[PBEsol+DMFT] perovskite RuYO3, (010) plane strained biaxially by +2.4%: maximum dynamically screened moment of a d shell in the paramagnetic state = 0.798 μB, largest instantaneous d-electron local moment = 1.421 μB, m*/m_band = 3.086
[PBEsol+DMFT] GaCoFeV (F-43m, #216), (001) plane strained biaxially by +1.6%: maximum dynamically screened moment of a d shell in the paramagnetic state = 0.579 μB, largest instantaneous d-electron local moment = 1.802 μB, m*/m_band = 1.825
[PBEsol+DMFT] MnCu2SiSe4 (I-42m, #121): maximum dynamically screened moment of a d shell in the paramagnetic state = 4.822 μB, largest instantaneous d-electron local moment = 4.841 μB
[PBEsol+DMFT] AlPt2TiCa (I-4m2, #119): maximum dynamically screened moment of a d shell in the paramagnetic state = 0.244 μB, largest instantaneous d-electron local moment = 1.616 μB, m*/m_band = 1.115
[PBEsol+DMFT] VRu2 (Immm), -1.6% biaxial strain in the (100) plane: maximum dynamically screened moment of a d shell in the paramagnetic state = 0.318 μB, largest instantaneous d-electron local moment = 1.855 μB, m*/m_band = 1.263
[PBEsol+DMFT] Cd2TaTi (P4/mmm, #123): maximum dynamically screened moment of a d shell in the paramagnetic state = 0.685 μB, largest instantaneous d-electron local moment = 1.822 μB, m*/m_band = 1.478
[PBEsol+DMFT] SrNiBr6 (R-3m): maximum dynamically screened moment of a d shell in the paramagnetic state = 0.035 μB, largest instantaneous d-electron local moment = 1.062 μB
[PBEsol+DMFT] Y3Ru2Ni (P4/mmm): maximum dynamically screened moment of a d shell in the paramagnetic state = 0.057 μB, largest instantaneous d-electron local moment = 1.442 μB, m*/m_band = 1.123
[PBEsol+DMFT] VBa2O4 (I4/mmm, #139), (100) plane strained biaxially by +3%: maximum dynamically screened moment of a d shell in the paramagnetic state = 0.957 μB, largest instantaneous d-electron local moment = 1.563 μB
[PBEsol+DMFT] TiAg2Li2S4 (C222, #21): maximum dynamically screened moment of a d shell in the paramagnetic state = 0.000 μB, largest instantaneous d-electron local moment = 1.503 μB
[PBEsol+DMFT] Ta2Ru (Fmmm): maximum dynamically screened moment of a d shell in the paramagnetic state = 0.166 μB, largest instantaneous d-electron local moment = 1.518 μB, m*/m_band = 1.126
[PBEsol+DMFT] TiPtGe (P63/mmc): maximum dynamically screened moment of a d shell in the paramagnetic state = 0.287 μB, largest instantaneous d-electron local moment = 1.649 μB, m*/m_band = 1.257
[PBEsol+DMFT] Ta4NbW (C2/m): maximum dynamically screened moment of a d shell in the paramagnetic state = 0.109 μB, largest instantaneous d-electron local moment = 1.727 μB, m*/m_band = 1.024
[PBEsol+DMFT] TiSi3C4 (Amm2, #38), (001) plane strained biaxially by +2%: maximum dynamically screened moment of a d shell in the paramagnetic state = 0.000 μB, largest instantaneous d-electron local moment = 1.433 μB
[PBEsol+DMFT] Fe2GdSi2 (I4/mmm, #139): maximum dynamically screened moment of a d shell in the paramagnetic state = 0.345 μB, largest instantaneous d-electron local moment = 1.714 μB, m*/m_band = 1.406
[PBEsol+DMFT] Ga3Co2Mn (P4/mmm, #123), under biaxial strain of -3.6% in the (110) plane, other dimensions fixed: maximum dynamically screened moment of a d shell in the paramagnetic state = 2.313 μB, largest instantaneous d-electron local moment = 2.811 μB
[PBEsol+DMFT] CdV2O6 (C2/m): maximum dynamically screened moment of a d shell in the paramagnetic state = 0.000 μB, largest instantaneous d-electron local moment = 1.469 μB
[PBEsol+DMFT] PdNb3 (Pm-3n, #223): maximum dynamically screened moment of a d shell in the paramagnetic state = 0.146 μB, largest instantaneous d-electron local moment = 1.755 μB, m*/m_band = 1.150
[PBEsol+DMFT] NiPtSe4 (C2/m, #12): maximum dynamically screened moment of a d shell in the paramagnetic state = 0.089 μB, largest instantaneous d-electron local moment = 0.985 μB, m*/m_band = 1.093
[PBEsol+DMFT] Ru4CN2O (P2/m, #10): maximum dynamically screened moment of a d shell in the paramagnetic state = 0.223 μB, largest instantaneous d-electron local moment = 1.564 μB, m*/m_band = 1.222
[PBEsol+DMFT] Mo2Ru3Nb4 (P-3m1, #164): maximum dynamically screened moment of a d shell in the paramagnetic state = 0.168 μB, largest instantaneous d-electron local moment = 1.728 μB, m*/m_band = 1.150
[PBEsol+DMFT] AuNbZr2N (P4/mmm, #123): maximum dynamically screened moment of a d shell in the paramagnetic state = 0.169 μB, largest instantaneous d-electron local moment = 1.726 μB, m*/m_band = 1.065
[PBEsol+DMFT] ScRh2NiB (P4/mmm): maximum dynamically screened moment of a d shell in the paramagnetic state = 0.000 μB, largest instantaneous d-electron local moment = 1.188 μB
[PBEsol+DMFT] Ni4Zn3Al (I4/mmm), on the lattice of Pt4Zn3Al: maximum dynamically screened moment of a d shell in the paramagnetic state = 0.071 μB, largest instantaneous d-electron local moment = 0.958 μB, m*/m_band = 1.399
[PBEsol+DMFT] CuFeSr2O6 (R-3, #148), cell parameters taken from Sr2FeAuO6: maximum dynamically screened moment of a d shell in the paramagnetic state = 3.137 μB, largest instantaneous d-electron local moment = 3.372 μB
[PBEsol+DMFT] RhNi3Mn2Sc2 (Fmmm, #69): maximum dynamically screened moment of a d shell in the paramagnetic state = 3.634 μB, largest instantaneous d-electron local moment = 3.768 μB
[PBEsol+DMFT] Mo2GaC MAX phase (P63/mmc): maximum dynamically screened moment of a d shell in the paramagnetic state = 0.083 μB, largest instantaneous d-electron local moment = 1.747 μB, m*/m_band = 1.098
[PBEsol+DMFT] Cu2CdO3 (Pmmn, #59): maximum dynamically screened moment of a d shell in the paramagnetic state = 0.825 μB, largest instantaneous d-electron local moment = 0.933 μB
[PBEsol+DMFT] Co6NbHfSc4 (I4/mmm, #139): maximum dynamically screened moment of a d shell in the paramagnetic state = 0.424 μB, largest instantaneous d-electron local moment = 1.755 μB, m*/m_band = 1.687
[PBEsol+DMFT] V2O (P-3m1, #164): maximum dynamically screened moment of a d shell in the paramagnetic state = 0.318 μB, largest instantaneous d-electron local moment = 1.866 μB, m*/m_band = 1.495
[PBEsol+DMFT] manganese(II) telluride (MnTe) (Cmc2_1, #36): maximum dynamically screened moment of a d shell in the paramagnetic state = 4.754 μB, largest instantaneous d-electron local moment = 4.780 μB
[PBEsol+DMFT] PdTeSe (Pmn2_1, #31): maximum dynamically screened moment of a d shell in the paramagnetic state = 0.046 μB, largest instantaneous d-electron local moment = 0.831 μB, m*/m_band = 1.056